With transition-state theory on rev-vdW-DF2//r²SCAN+rVV10, we obtain for the reaction Hf(NEtMe)4 → HfC12H32N4(H)* (in which the surface's O-H bond parts, with what it took from the surface in brackets; Hf(NEtMe)4 = tetrakis(ethylmethylamido)hafnium) at a full inhibitor layer of ethanol (bound by EtOH + OH* → C2H5O* + H2O; 5.9 per nm²), less one molecule per cell, on amorphous HfO2 film surface with an areal OH density of 6.7/nm² (1.19 nm² cell, gas at 10 Pa) (remark: not checked against measurements; a product has no bond to the surface, and might desorb; an unconfirmed saddle; crowded by its periodic images; one patch of a glass that a learned potential made; the product can fall back, so it assumes a further step that takes 1 s; with estimated vibrations) a log10 of the net rate per site in s⁻¹, ignoring competing reactions (150 °C) of -16.6, a log10 of the net rate per site in s⁻¹, ignoring competing reactions (250 °C) of -17.0 and a log10 of the net rate per site in s⁻¹, ignoring competing reactions (350 °C) of -17.2.